Q: What does HSE06 give for TlAgB2Br8 (space group R-3)?
A: The calculated lowest direct bandgap is 4.74 eV, the calculated Eg^SOC is 4.39 eV and the calculated Eg^dir (with SOC) is 4.43 eV.

Q: What does HSE06 give for the thallium mercury tin sulfide Tl2HgSnS4 (space group I-42m)?
A: The calculated lowest direct bandgap is 1.50 eV, the calculated Eg^SOC is 1.27 eV and the calculated Eg^dir (with SOC) is 1.27 eV.

Q: What does r2SCAN+rVV10 give for SbP3Se9 (space group Cc)?
A: The calculated lowest direct bandgap is 1.42 eV and the calculated Eg^SOC is 1.29 eV.

Q: What does HSE06 give for C10H8Cl2Cu2N2 (space group P21/c)?
A: The calculated lowest direct bandgap is 2.23 eV and the calculated Eg^SOC is 1.92 eV.

Q: What does HSE06 give for C28H16Cu2FeN12 (space group P-1)?
A: The calculated lowest direct bandgap is 2.74 eV and the calculated Eg^SOC is 2.71 eV.

Q: What does HSE06 give for the barium calcium molybdenum nitride BaCa2MoN4 (space group Pmn21)?
A: The calculated lowest direct bandgap is 3.53 eV and the calculated Eg^SOC is 3.52 eV.

Task: estimate the HSE06 result for the cesium rubidium neptunium sulfide CsRb3Np2S6 (space group C2/m).
Answer: calculated lowest direct bandgap 2.22 eV

Q: What does HSE06 give for C16H13NO5S2Se (space group P21)?
A: The calculated lowest direct bandgap is 3.80 eV and the calculated Eg^SOC is 3.72 eV.

Q: What does HSE06 give for the cerium cadmium manganese oxide CeCd2MnO6 (space group P21/c)?
A: The calculated lowest direct bandgap is 3.32 eV.

Q: What does HSE06 give for C16H28Cl2Pt (space group P-1)?
A: The calculated lowest direct bandgap is 3.96 eV, the calculated Eg^SOC is 3.78 eV and the calculated Eg^dir (with SOC) is 3.82 eV.

Q: What does r2SCAN give for the gallium titanium vanadium oxide GaTiVO6 (space group P42nm)?
A: The calculated lowest direct bandgap is 1.31 eV.

Task: estimate the r2SCAN+U result for the thallium neptunium chloride TlNpCl5 (space group C2/c).
Answer: calculated lowest direct bandgap 2.19 eV and calculated Eg^SOC 2.03 eV

Q: What does HSE06 give for Eu2Te4O11 (space group C2/c)?
A: The calculated lowest direct bandgap is 2.62 eV.

Task: estimate the HSE06 result for the potassium chromium titanium selenide K2Cr2TiSe6 (space group C2/m).
Answer: calculated lowest direct bandgap 1.37 eV

Task: estimate the GW (G0W0 from r2SCAN) result for the zinc beryllium sulfide ZnBeS2 (space group Pna21).
Answer: calculated lowest direct bandgap 5.25 eV, quasiparticle weight at the valence band maximum 0.79, Z factor at the conduction band edge 0.82, calculated Eg^SOC 5.23 eV and calculated Eg^dir (with SOC) 5.23 eV

Task: estimate the HSE06 result for LaMn2CmO6 (space group Pmc21).
Answer: calculated lowest direct bandgap 1.47 eV and calculated Eg^SOC 1.45 eV

Q: What does HSE06 give for the sodium lithium protactinium sulfide NaLi2PaS4 (space group P2/m)?
A: The calculated lowest direct bandgap is 2.68 eV, the calculated Eg^SOC is 2.51 eV and the calculated Eg^dir (with SOC) is 2.55 eV.

Task: estimate the r2SCAN+rVV10 result for Cs6AuBr3F2 (space group C2/m).
Answer: calculated lowest direct bandgap 3.66 eV and calculated Eg^SOC 3.46 eV

Task: estimate the HSE06 result for KY(CN2)2 (space group Pbcn).
Answer: calculated lowest direct bandgap 5.15 eV and calculated Eg^SOC 5.11 eV

Q: What does r2SCAN give for Rb2ZnPt2O6 (space group C2/m)?
A: The calculated lowest direct bandgap is 2.39 eV and the calculated Eg^SOC is 2.24 eV.

Q: What does HSE06 give for Sr2CmRuO6 (space group P21/c)?
A: The calculated lowest direct bandgap is 1.63 eV.

Q: What does HSE06 give for Ag6Se2ClF (space group R3)?
A: The calculated lowest direct bandgap is 1.64 eV and the calculated Eg^SOC is 1.01 eV.

Q: What does HSE06 give for Ho2SiAt2 (space group R-3m) (remark: 4f levels left out)?
A: The calculated lowest direct bandgap is 0.87 eV.

Q: What does GW (G0W0 from r2SCAN) give for chalcopyrite GaAlN2?
A: The calculated lowest direct bandgap is 4.72 eV, the quasiparticle weight at the valence band maximum is 0.79, the Z factor at the conduction band edge is 0.83, the calculated Eg^SOC is 4.72 eV and the calculated Eg^dir (with SOC) is 4.72 eV.